Computed values

IrN2 in P21/c, Nb substituting for Ir, 4.17% Nb
functional: HSE06
lattice constant a: 4.813 Å
lattice constant b: 4.881 Å
lattice constant c: 4.848 Å
mean distance from the doped site to its 6 nearest neighbours: 2.117 Å
change in volume per atom: 0.609 %

ordered InP0.125As0.875 in R3m
functional: r2SCAN
lattice constant a: 4.301 Å
lattice constant c: 84.27 Å

AgScTe2 in R3m
functional: r2SCAN
lattice constant a: 4.261 Å
lattice constant c: 22.34 Å

chalcopyrite zinc silicon nitride, lithium substitutional on zinc (LiZn), 1-in-8 replacement
functional: r2SCAN
lattice constant a: 4.441 Å
lattice constant c: 8.288 Å
mean distance from the doped site to its 4 nearest neighbours: 2.073 Å
change in volume per atom: -0.092 %